compound  space group  method  result
Bi$_4$In$_{15}$Mg  P4/mmm  r²SCAN+rVV10  electrons per atom (filled shells, Bi 6p) 3.1; band centre from the Fermi level (filled shells, Bi 6p) -2.73 eV
BaYMg2  P4/mmm  r²SCAN  electrons per atom (filled shells, Ba 5p) 6.0; band centre from the Fermi level (filled shells, Ba 5p) -14.20 eV; electrons per atom (filled shells, Y 4d) 2.6; band centre from the Fermi level (filled shells, Y 4d) -1.04 eV
C$_{15}$H$_{16}$ClN$_3$O$_4$  P$\bar{1}$  r²SCAN+rVV10  electrons per atom (filled shells, N 2p) 3.3; band centre from the valence band top (filled shells, N 2p) -6.43 eV; electrons per atom (filled shells, Cl 3p) 1.4; band centre from the valence band top (filled shells, Cl 3p) -8.65 eV
VFe9Al2  P4/mmm  r²SCAN  electrons per atom (filled shells, V 3d) 3.9; band centre from the Fermi level (filled shells, V 3d) -2.52 eV; electrons per atom (filled shells, Fe 3d) 6.8; band centre from the Fermi level (filled shells, Fe 3d) -2.74 eV; electrons per atom (filled shells, Al 3p) 2.6; band centre from the Fermi level (filled shells, Al 3p) -4.07 eV
RbZn(HSeO3)2Br  P2/c  r²SCAN  electrons per atom (filled shells, Rb 4p) 6.0; band centre from the valence band top (filled shells, Rb 4p) -8.56 eV; electrons per atom (filled shells, Zn 3d) 10; band centre from the valence band top (filled shells, Zn 3d) -4.48 eV; electrons per atom (filled shells, H 1s) 0.4; band centre from the valence band top (filled shells, H 1s) -6.89 eV
NaEuTi2O6  Pmn21  r²SCAN  electrons per atom (filled shells, O 2p) 4.9; band centre from the valence band top (filled shells, O 2p) -2.24 eV
Al$_6$Cu$_5$Pd  Cmmm  r²SCAN  electrons per atom (filled shells, Pd 4d) 9.4; band centre from the Fermi level (filled shells, Pd 4d) -5.03 eV; electrons per atom (filled shells, Cu 3d) 9.7; band centre from the Fermi level (filled shells, Cu 3d) -4.60 eV; electrons per atom (filled shells, Al 3p) 2.5; band centre from the Fermi level (filled shells, Al 3p) -4.91 eV
CuCa$_2$Sr  P4/mmm  r²SCAN  electrons per atom (filled shells, Cu 3d) 9.9; band centre from the Fermi level (filled shells, Cu 3d) -2.75 eV
YbPdAl2  Cmcm  r²SCAN  electrons per atom (filled shells, Al 3p) 2.1; band centre from the Fermi level (filled shells, Al 3p) -2.87 eV
In$_2$NbHf$_3$  Cmmm  r²SCAN  electrons per atom (filled shells, Hf 5d) 3.0; band centre from the Fermi level (filled shells, Hf 5d) -1.56 eV; electrons per atom (filled shells, Nb 4d) 4.4; band centre from the Fermi level (filled shells, Nb 4d) -1.14 eV; electrons per atom (filled shells, In 5s) 1.0; band centre from the Fermi level (filled shells, In 5s) -6.17 eV
BiPdSnO6  P-31c  r²SCAN  electrons per atom (filled shells, Sn 5s) 0.6; band centre from the Fermi level (filled shells, Sn 5s) -6.64 eV; electrons per atom (filled shells, Sn 5p) 0.9; band centre from the Fermi level (filled shells, Sn 5p) -4.46 eV; electrons per atom (filled shells, O 2p) 4.9; band centre from the Fermi level (filled shells, O 2p) -3.20 eV
NiSr$_3$As$_2$  Pnma  r²SCAN+rVV10  electrons per atom (filled shells, Ni 3d) 9.1; band centre from the Fermi level (filled shells, Ni 3d) -1.34 eV; electrons per atom (filled shells, As 4s) 1.8; band centre from the Fermi level (filled shells, As 4s) -10.68 eV; electrons per atom (filled shells, As 4p) 4.7; band centre from the Fermi level (filled shells, As 4p) -2.69 eV